DFT results

## orthorhombic Ti2HfSiS8 (Pmmm), 1 + 1 superlattice
DFT (PBEsol) results
mean distance from Si to its 6 nearest neighbours: 2.345 Å